Computed values

Within PBE0-D3(BJ)/SMD//B3LYP-D4, the cleavage of the Si–O bond by HF in water for the SiF3-OSi(OSiH3)3 cluster model of SiO2 (plus 3 explicit H2O, etchant conc. 1 M, proceeding associatively) (remark: this method missed its lab check) is found to have a Gibbs free energy barrier at 25 °C (largest rise from the reactants or any preceding minimum) of 34.8 kJ mol⁻¹ and a per-bond log10 TST rate (rate in s⁻¹) for 1 M etchant at T = 25 °C of 6.7.
the aqueous oxidation of the Si-H bond of Si(OH)3-H by peracetic acid (3 further explicit waters, etchant at 1 mol/L, multistep oxidation) was studied in LC-ωPBE-D3(BJ)/SMD//B3LYP-D4 (remark: this method missed its lab check), where its Gibbs free energy barrier at 25 °C (largest rise from the reactants or any preceding minimum) equals 121.2 kJ mol⁻¹ and its per-bond log10 TST rate (rate in s⁻¹) for 1 M etchant at T = 25 °C equals -8.4.
Within PBE0-D3(BJ)/SMD//B3LYP-D4, the aqueous oxidation of the Si-H bond of Si(OSiH3)3-H (a cluster model of silicon's native oxide) by H2O2 with F⁻ (3 extra waters included explicitly, relative to the preassociated etchant at 1 M, multistep oxidation path) (remark: this method missed its lab check) is found to have a Gibbs free energy barrier at 25 °C (largest rise from the reactants or any preceding minimum) of 89.3 kJ mol⁻¹ and a decadic logarithm of the Eyring–Polanyi rate per bond in s⁻¹ at 25 °C with the pre-formed etchant complex at 1 mol dm⁻³ of -2.8.
the Sn–O bond-breaking reaction of the SnO2 model cluster Sn(OH)3-OSn(OH)3 with AcOH in water (3 additional explicit water molecules, 1 M etchant, pathway in which the metal first binds the incoming group) was studied in r²SCAN-D4/SMD//B3LYP-D4 (remark: this method missed its lab check; the metal has fewer neighbors than in many solids, so may react far more easily than its film; the metal may hold too few waters; ωB97M-V's barriers on metals are below measured ones; forms with a further bridge, which can be much lower, were left out), where its Gibbs free energy barrier at 25 °C (largest rise from the reactants or any preceding minimum) equals 44.8 kJ mol⁻¹ and its per-bond log10 TST rate (rate in s⁻¹) for 1 M etchant at T = 25 °C equals 4.9.
the aqueous cleavage of the Si-O bond of Si(OSiH3)2(OH)-OSiH3 (a cluster model of SiO2) by HF2⁻ with NH4⁺ (3 further explicit waters, etchant at 1 mol/L, its parts already together, associative path) was studied in ωB97M-V/SMD//B3LYP-D4 (remark: this method missed its lab check), where its Gibbs free energy barrier at 25 °C (largest rise from the reactants or any preceding minimum) equals 56.1 kJ mol⁻¹ and its decadic logarithm of the Eyring–Polanyi rate per bond in s⁻¹ at 25 °C with the pre-formed etchant complex at 1 mol dm⁻³ equals 3.0.
Within LC-ωPBE-D3(BJ)/SMD//B3LYP-D4, the aqueous cleavage of the Si-H bond of Si(OSiH3)3-H (a cluster model of silicon's native oxide) by HF2⁻ (3 further explicit waters, etchant at 1 mol/L, associative path) (remark: this method missed its lab check) is found to have a Gibbs free energy barrier at 25 °C (largest rise from the reactants or any preceding minimum) of 92.1 kJ mol⁻¹ and a per-bond log10 TST rate (rate in s⁻¹) for 1 M etchant at T = 25 °C of -3.3.
the bond-cleaving attack of F⁻ in water on the Zr–N bond of ZrF3-NHZr(OH)3 (a model cluster for an oxidized Zr nitride surface) (3 additional explicit water molecules, 1 M etchant, pathway in which the metal first binds the incoming group) was studied in ωB97M-V/SMD//B3LYP-D4 (remark: this method missed its lab check; the metal has fewer neighbors than in many solids, so may react far more easily than its film; the metal may hold too few waters; ωB97M-V's barriers on metals are below measured ones; forms with a further bridge, which can be much lower, were left out), where its Gibbs free energy barrier at 25 °C (largest rise from the reactants or any preceding minimum) equals 84.0 kJ mol⁻¹ and its per-bond log10 TST rate (rate in s⁻¹) for 1 M etchant at T = 25 °C equals -1.9.
Within LC-ωPBE-D3(BJ)/SMD//B3LYP-D4, the aqueous cleavage of the Ti-N bond of Ti(OH)3-NHTi(OH)3 (a cluster model of the oxidised surface of a nitride of Ti) by acid hydrolysis with H3O⁺ (3 further explicit waters, etchant at 1 mol/L, hydrolysis) (remark: this method missed its lab check; the metal has fewer neighbors than in many solids, so may react far more easily than its film; the metal may hold too few waters; ωB97M-V's barriers on metals are below measured ones; forms with a further bridge, which can be much lower, were left out) is found to have a Gibbs free energy barrier at 25 °C (largest rise from the reactants or any preceding minimum) of 26.6 kJ mol⁻¹ and a per-bond log10 TST rate (rate in s⁻¹) for 1 M etchant at T = 25 °C of 8.1.
Within r²SCAN-D4/SMD//B3LYP-D4, Si–O bond breaking in Si(OH)3-OZr(OH)3 (a cluster representing zirconium silicate) via H3O⁺-assisted hydrolysis in water (plus 3 explicit H2O, etchant conc. 1 M, proceeding associatively) (remark: this method missed its lab check; the metal has fewer neighbors than in many solids, so may react far more easily than its film; the metal may hold too few waters; forms with a further bridge, which can be much lower, were left out) is found to have a Gibbs free energy barrier at 25 °C (largest rise from the reactants or any preceding minimum) of 73.5 kJ mol⁻¹ and a per-bond log10 TST rate (rate in s⁻¹) for 1 M etchant at T = 25 °C of -0.1.
the aqueous cleavage of the Si-C bond of Si(OH)3-CH2SiH3 (a cluster model of SiC or SiCO) by NH2O⁻ (3 further explicit waters, etchant at 1 mol/L, associative path) was studied in r²SCAN-D4/SMD//B3LYP-D4 (remark: this method missed its lab check; B3LYP-D4 and ωB97M-V disagree, so the saddle may be misplaced), where its Gibbs free energy barrier at 25 °C (largest rise from the reactants or any preceding minimum) equals 126.3 kJ mol⁻¹ and its per-bond log10 TST rate (rate in s⁻¹) for 1 M etchant at T = 25 °C equals -9.3.
the aqueous cleavage of the Si-N bond of Si(NHSiH3)2F-NHSiH3 (a cluster model of silicon nitride) by HO2⁻ (keeping its O-O bond) (plus 3 explicit H2O, etchant conc. 1 M, proceeding associatively) was studied in LC-ωPBE-D3(BJ)/SMD//B3LYP-D4 (remark: this method missed its lab check; ωB97M-V's Si-N barriers are far below those from measured etch rates), where its Gibbs free energy barrier at 25 °C (largest rise from the reactants or any preceding minimum) equals 40.5 kJ mol⁻¹ and its per-bond log10 TST rate (rate in s⁻¹) for 1 M etchant at T = 25 °C equals 5.7.
the aqueous oxidation of the Ge-Si bond of Ge(SiH3)2F-SiH3 (a cluster model of SiGe) by H2O2 (3 further explicit waters, etchant at 1 mol/L, multistep oxidation) was studied in ωB97M-V/C-PCM//B3LYP-D4 (remark: this method missed its lab check; ωB97M-V's barriers for Ge and SiGe are far above those from measured etch rates), where its Gibbs free energy barrier at 25 °C (largest rise from the reactants or any preceding minimum) equals 108.9 kJ mol⁻¹ and its per-bond log10 TST rate (rate in s⁻¹) for 1 M etchant at T = 25 °C equals -6.3.
Within LC-ωPBE-D3(BJ)/SMD//B3LYP-D4, Ge–H oxidation in GeH(SiH3)(OH)–H (SiGe model cluster) by HO2⁻(aq) (1 M etchant plus 3 more explicit water molecules, one-step oxidation channel, not the lowest channel identified) (remark: this method missed its lab check; ωB97M-V's barriers for Ge and SiGe are far above those from measured etch rates) is found to have a Gibbs free energy barrier at 25 °C (largest rise from the reactants or any preceding minimum) of 159.3 kJ mol⁻¹.
Within ωB97M-V/C-PCM//B3LYP-D4, the reaction of the silicon oxynitride model cluster Si(NHSiH3)(OSiH3)(OH)-NHSiH3 with aqueous OH⁻ to break the Si–N bond (plus 3 explicit H2O, etchant conc. 1 M, proceeding associatively) (remark: this method missed its lab check; ωB97M-V's Si-N barriers are far below those from measured etch rates) is found to have a Gibbs free energy barrier at 25 °C (largest rise from the reactants or any preceding minimum) of 37.0 kJ mol⁻¹ and a per-bond log10 TST rate (rate in s⁻¹) for 1 M etchant at T = 25 °C of 6.3.
the aqueous cleavage of the Si-O bond of SiH2(OH)-OSiH3 (a cluster model of hydrogen silsesquioxane) by water (helped by H3PO4) (3 extra explicit H2O, [etchant] = 1 M, direct, adduct-free alternative to the lowest pathway found) was studied in LC-ωPBE-D3(BJ)/SMD//B3LYP-D4 (remark: this method missed its lab check), where its Gibbs free energy barrier at 25 °C (largest rise from the reactants or any preceding minimum) equals 76.0 kJ mol⁻¹.
the aqueous cleavage of the Si-O bond of SiF3-OAs(OH)2 (a cluster model of arsenic-doped oxide) by OH⁻ (3 further explicit waters, etchant at 1 mol/L, associative path) was studied in ωB97M-V/C-PCM//B3LYP-D4 (remark: this method missed its lab check), where its Gibbs free energy barrier at 25 °C (largest rise from the reactants or any preceding minimum) equals 71.9 kJ mol⁻¹ and its per-bond log10 TST rate (rate in s⁻¹) for 1 M etchant at T = 25 °C equals 0.2.
Within LC-ωPBE-D3(BJ)/SMD//B3LYP-D4, the aqueous cleavage of the In-N bond of [In(OH)3-NH2]⁻ (a cluster model of InN in an alkali) by acid hydrolysis with H3O⁺ (hydrolysis in 1 M etchant with 3 extra explicit solvent waters) (remark: this method missed its lab check; the metal has fewer neighbors than in many solids, so may react far more easily than its film; the metal may hold too few waters; ωB97M-V's barriers on metals are below measured ones) is found to have a Gibbs free energy barrier at 25 °C (largest rise from the reactants or any preceding minimum) of 44.5 kJ mol⁻¹ and a per-bond log10 TST rate (rate in s⁻¹) for 1 M etchant at T = 25 °C of 5.0.
aqueous Ge-O scission with HF as the etching species (GeF3-OSiH3 cluster for SiGe oxide) (with 3 extra explicit solvent waters and 1 molar etchant, a second alternative (associative) to the lowest-lying pathway found) was studied in LC-ωPBE-D3(BJ)/SMD//B3LYP-D4 (remark: this method missed its lab check; rough, as a constrained structure stands in for a saddle), where its Gibbs free energy barrier at 25 °C (largest rise from the reactants or any preceding minimum) equals 41.5 kJ mol⁻¹.
Within ωB97M-V/SMD//B3LYP-D4, the oxidation of the Si-H bond in the SiGeSn cluster model Si(SiH3)(SnH3)(OH)-H by aqueous peracetic acid (1 M etchant plus 3 more explicit water molecules, one-step oxidation channel, not the lowest channel identified) (remark: this method missed its lab check; probably too high, as this functional overestimates saddles with a long O-O bond) is found to have a Gibbs free energy barrier at 25 °C (largest rise from the reactants or any preceding minimum) of 129.4 kJ mol⁻¹.
the aqueous cleavage of the Si-N bond of Si(OH)3-NH2 (a cluster model of silicon nitride) by H2PO4⁻ (3 further explicit waters, etchant at 1 mol/L, associative path) was studied in ωB97M-V/SMD//B3LYP-D4 (remark: this method missed its lab check; ωB97M-V's Si-N barriers are far below those from measured etch rates), where its Gibbs free energy barrier at 25 °C (largest rise from the reactants or any preceding minimum) equals 26.6 kJ mol⁻¹ and its per-bond log10 TST rate (rate in s⁻¹) for 1 M etchant at T = 25 °C equals 8.1.
Within PBE0-D3(BJ)/SMD//B3LYP-D4, the aqueous cleavage of the Si-N bond of Si(NH2)3-NHSi(CH3)3 (a cluster model of SiCN) by water (3 further explicit waters, in pure water, associative path) (remark: this method missed its lab check; ωB97M-V's Si-N barriers are far below those from measured etch rates) is found to have a Gibbs free energy barrier at 25 °C (largest rise from the reactants or any preceding minimum) of 72.9 kJ mol⁻¹ and a log10 k (Eyring, per bond, k in s⁻¹, 25 °C, pure water) of 0.0.
the aqueous cleavage of the Si-O bond of Si-OH at a corner of the cube Si8O12, whose other corners bear H (a cluster model of SiO2) by HF with H3O⁺ (microsolvated by 3 additional H2O, c(preassociated etchant) = 1 mol/L, associative path) was studied in r²SCAN-D4/SMD//B3LYP-D4 (remark: this method missed its lab check), where its Gibbs free energy barrier at 25 °C (largest rise from the reactants or any preceding minimum) equals 69.2 kJ mol⁻¹ and its decadic logarithm of the Eyring–Polanyi rate per bond in s⁻¹ at 25 °C with the pre-formed etchant complex at 1 mol dm⁻³ equals 0.7.
Within ωB97M-V/C-PCM//B3LYP-D4, the aqueous-phase H2O2/HF oxidation of the Si–Si bond in a Si(SiH3)F2-SiH3 cluster representing silicon (3 extra waters included explicitly, relative to the preassociated etchant at 1 M, multistep oxidation path) (remark: this method missed its lab check) is found to have a Gibbs free energy barrier at 25 °C (largest rise from the reactants or any preceding minimum) of 79.8 kJ mol⁻¹ and a decadic logarithm of the Eyring–Polanyi rate per bond in s⁻¹ at 25 °C with the pre-formed etchant complex at 1 mol dm⁻³ of -1.2.
Within LC-ωPBE-D3(BJ)/SMD//B3LYP-D4, the oxidation of the Si–Si bond in the silicon cluster model SiH(SiH3)(OH)–SiH3 by aqueous peracetic acid (extra explicit H2O: 3, etchant: 1 mol/L, reaction type: multistep oxidation) (remark: this method missed its lab check) is found to have a Gibbs free energy barrier at 25 °C (largest rise from the reactants or any preceding minimum) of 101.9 kJ mol⁻¹ and a per-bond log10 TST rate (rate in s⁻¹) for 1 M etchant at T = 25 °C of -5.1.